crystal & system & functional & remark & result \\
\hline
amorphous 2:1:1 indium-gallium-zinc oxide & O atom (neighbours Zn at 1.99 Å (which has 4 O), Zn at 2.02 Å (5 O), Zn at 2.06 Å (4 O), In at 2.22 Å (6 O)), defect-free, quenched sample 6, 1 eV broadening, energy scale calibrated to ZnO's measured peak & LAK with a full core hole on r2SCAN geometries & such values missed their lab check; a learned potential made the glass & E$_{onset}$ (O K-edge, σ = 0.25 Mb) 532.00 eV; centroid energy of the O K-edge absorption spectrum between 528 and 548 eV 538.44 eV; energy of the 1st of 3 peaks in the oxygen K-edge X-ray absorption spectrum 534.0 eV; E$_{peak}$ (O K-edge XAS, 2nd of 3 peaks) 537.5 eV; O K-edge XAS peak energy E$_{peak}$ (3rd of 3) 543.3 eV \\
hydroxylated α-cristobalite SiO$_2$(101) (single silanols, 4.9 OH/nm²) & band of the O-H stretch of weakly hydrogen-bonded OH bonded to Si (the lower in wavenumber of 2 such; 2 modes per cell) at the reacting site before the step O-H* + SiMe3(NEt2) → O-SiMe2(NEt2)* + CH4, 1.6 nm² cell & r2SCAN+rVV10 & such values missed their lab check in r2SCAN+rVV10 & mean harmonic wavenumber weighted by IR intensity 3697 1/cm; harmonic frequency with H replaced by D 2693 1/cm \\
hydroxylated bixbyite Y$_2$O$_3$(111) surface with a bridging OH density of 3.1 nm⁻² & reaction O-H* + O-Y(C5H5)2* → (O)2Y(C5H5)* + CpH (later ligand exchange; following O-H* + YCp3 → O-Y(C5H5)2* + CpH; the grafted Y is bonded to one O and one OH of the surface), 1.94 nm² cell & rev-vdW-DF2//r2SCAN+rVV10 & r2SCAN+rVV10 missed its lab check on barriers & activation barrier 1.63 eV; reverse activation barrier measured from the adsorbed final state 0.14 eV \\
Pt on Si's site with added H near the interface of Si3N4 on Si(001) & 3.9 Å into the Si from interface 1 & HSE06 & one site in one model; not checked against measurements & ΔE$_{pass}$ (molecular H$_2$ reference, E$_F$ at Si midgap, negative if exothermic) 0.19 eV \\